Q: What does evGW0@r2SCAN give for GaAs5Se6Te3 (No. 156) ((0001)-plane biaxial strain: +3%, cell clamped out of plane)?
A: The calculated smallest direct gap is 0.699 eV.